DFT (PBE) run on VTaMoNbO8 (Cmm2) (remark: doubtful) finished: average DOS within approximately ±0.4 eV of the Fermi level = 0.695 states/eV per atom, spin polarisation near the Fermi level = 14.53 %, energy relative to the composition-weighted average of VTa2NbO8 and VMo2NbO8 in their Cmm2 forms = 52.70 meV atom⁻¹
PBE+D3 run on Na7LiSe4 (P-43m) finished: relative permittivity ε_r (electronic contribution, averaged over directions) = 3.949, static refractive index n(0) averaged over directions = 1.987, Δn (n_e − n_o) = 0.000
DFT (r2SCAN) run on Heusler ScCu2In, Al at the In position, substituted fraction x = 1/8 finished: average DOS within approximately ±0.4 eV of the Fermi level = 0.334 states/eV per atom
DFT (PBEsol) run on (100) TaWN2 surface (Imm2), t_film = 4.3 Å finished: E_surf = 2.9 J m⁻²